Calculated properties

N<sub>3</sub>NbTaV (P3m1, No. 156) (biaxially strained by +2.4% in the (0001) plane) was studied in GGA-PBE, where its cell parameter a equals 2.970 angstrom, its unit-cell parameter c equals 8.369 angstrom, its crystal density equals 9.525 g/cc, its average nearest-neighbor distance ⟨d<sub>NN</sub>⟩ equals 2.195 angstrom, its shortest bond length from Ta to its first coordination sphere equals 2.228 angstrom and its distance from Ta to its farthest first-shell neighbor equals 2.239 angstrom. Li<sub>16</sub>N<sub>8</sub>OTa<sub>2</sub> (R-3, No. 148) (biaxially strained by -1.5% in the (0001) plane) was studied in GGA-PBE (remark: doubtful), where its hole conductivity effective mass (directional harmonic mean) equals 2.829 m₀. Within GGA-PBEsol, AsBFeNi (Pm, No. 6) (at 6 GPa) is found to have a density of states within about 0.2 eV of the Fermi energy of 0.552 states/eV per atom, a spin polarization near the Fermi level of -21.56 % and a highest spin magnetic moment among all atomic sites of 0.794 Bohr magnetons. MoS<sub>9</sub>W<sub>2</sub> (Cmmm, No. 65) (at 4 GPa) was studied in GGA-PBEsol, where its cell parameter a equals 8.872 angstrom, its unit cell dimension b equals 15.35 angstrom, its unit-cell parameter c equals 4.570 angstrom, its crystal density equals 4.013 g/cc, its average nearest-neighbor distance ⟨d<sub>NN</sub>⟩ equals 2.291 angstrom and its shortest bond length from W to its first coordination sphere equals 2.285 angstrom.